First-principles data

TiV2MoO6 (space group R3, No. 146) (ε_biax = +2.4% in the (11-20) plane, all other strains zero) was studied in DFT (PBEsol) (remark: doubtful), where its lowest zone-center optical phonon frequency (negative if imaginary) equals 150.4 cm^-1.
Within PET-OMat-S (machine-learned potential), ordered AlSnSe1.5S0.5 (space group Fmm2, No. 42) ([010] axis strained uniaxially by -4.5%) is found to have a lowest zone-center optical phonon frequency (negative if imaginary) of 49.18 cm^-1.
Within MACE-MPA-0 (machine-learned potential), Sr4ZnIn (space group P4/mmm, No. 123) is found to have a lowest zone-center optical phonon frequency (negative if imaginary) of 34.86 cm^-1.
Within r2SCAN meta-GGA, ordered Ga0.5Al0.5P0.75As0.25 (space group P3m1, No. 156) (cell parameters taken from Ga2Al2P3Sb) is found to have a lowest zone-center optical phonon frequency (negative if imaginary) of 61.54 cm^-1.
Within DFT (PBEsol), ordered In0.5Al0.5Sb (space group P3m1, No. 156) (biaxial ε∥ = -2.25%, (0001) plane) is found to have a lowest zone-center optical phonon frequency (negative if imaginary) of 32.59 cm^-1, a mean κ_lat (T = 300 K) of 9.596 W/m-K, a phonon thermal conductivity perpendicular to the c-axis at 300 K of 9.970 W/m-K, a κph ∥ c at 300 K of 8.849 W/m-K and a directionally averaged lattice thermal conductivity at 300 K without isotope scattering of 9.652 W/m-K.
Within DFT (PBEsol), ordered Sn0.1Si0.9 (space group I-4, No. 82) (cell parameters taken from GeSi9) is found to have a lowest zone-center optical phonon frequency (negative if imaginary) of 117.4 cm^-1.
Within MACE-MPA-0 (machine-learned potential), YNiCu (space group P-6m2, No. 187) is found to have a lowest zone-center optical phonon frequency (negative if imaginary) of 111.4 cm^-1.
Ga2S2Se (space group Cc) (-1% biaxial strain in the (001) plane) was studied in Hartree-Fock, where its lowest zone-center optical phonon frequency (negative if imaginary) equals 73.69 cm^-1.
Within PET-OMat-S (machine-learned potential), Cs2TiF4Cl2 (space group C2/m, No. 12) (at p = 3 GPa) is found to have a lowest zone-center optical phonon frequency (negative if imaginary) of 45.38 cm^-1.
ditantalum silicide (space group I4/mcm, No. 140) (biaxial ε∥ = -2.4%, (110) plane) was studied in r2SCAN meta-GGA, where its lowest zone-center optical phonon frequency (negative if imaginary) equals 117.5 cm^-1.
TiSi2C3 (space group P3m1) (at 5 GPa) was studied in DFT (PBEsol), where its lowest zone-center optical phonon frequency (negative if imaginary) equals 123.5 cm^-1, its mean κ_lat (T = 300 K) equals 127.5 W/m-K, its phonon thermal conductivity perpendicular to the c-axis at 300 K equals 161.8 W/m-K, its κph ∥ c at 300 K equals 58.87 W/m-K and its directionally averaged lattice thermal conductivity at 300 K without isotope scattering equals 145.1 W/m-K.
Zr2In (space group I4/mmm, No. 139) was studied in HSE06 hybrid DFT, where its lowest zone-center optical phonon frequency (negative if imaginary) equals 106.2 cm^-1.
Ta2PtPd (space group Cmmm, No. 65) (biaxial ε∥ = +0.5%, (001) plane) was studied in PET-OMat-S (machine-learned potential), where its lowest zone-center optical phonon frequency (negative if imaginary) equals 61.45 cm^-1.
Within N12, SrAg2Se2 (space group I4/mmm, No. 139) is found to have a lowest zone-center optical phonon frequency (negative if imaginary) of 64.54 cm^-1.
Within Stillinger-Weber (force field), CdZn3Se3Te (space group Pmm2) (-1.2% uniaxial strain along [010]) is found to have a lowest zone-center optical phonon frequency (negative if imaginary) of 62.65 cm^-1.
Within DFT (PBEsol), SrAl4S7 (space group C2/c, No. 15) is found to have a lowest zone-center optical phonon frequency (negative if imaginary) of 28.13 cm^-1, a direction-averaged optical dielectric constant of 4.646 and a static refractive index n(0) averaged over directions of 2.155.